orthorhombic TiSi2O6 [C222]
functional: PBEsol
longest distance from Si to its first shell of neighbours: 1.627 Å

monoclinic SnSi7C8 [Cm], [001] axis strained uniaxially by -4.5%
functional: PBE
longest distance from Si to its first shell of neighbours: 1.971 Å
mean transverse strain: 0.776 %

TaSiC2 [Pm], -1% biaxial strain in the (001) plane
functional: LDA
longest distance from Si to its first shell of neighbours: 1.950 Å
strain normal to the (001) plane: 0.809 %

monoclinic GeSi3 [Cm], [100] axis strained uniaxially by -0.75%
functional: PBEsol
longest distance from Si to its first shell of neighbours: 2.407 Å
mean transverse strain: 0.159 %

monoclinic Ti2V2Si3Ge [Pm], [010] axis strained uniaxially by -2%
functional: r²SCAN
longest distance from Si to its first shell of neighbours: 2.829 Å
mean transverse strain: 0.703 %

monoclinic IrPtGeSi [Pm], (001) biaxial strain, ε = +3.6%
functional: PBE
longest distance from Si to its first shell of neighbours: 2.999 Å
strain normal to the (001) plane: -3.432 %

orthorhombic ZnSiO3 [Ibam]
functional: PBEsol
longest distance from Si to its first shell of neighbours: 1.633 Å

orthorhombic tridymite (SiO2) [C2221], [100] axis strained uniaxially by +0.75%
functional: PBE
longest distance from Si to its first shell of neighbours: 1.627 Å
mean transverse strain: 0.103 %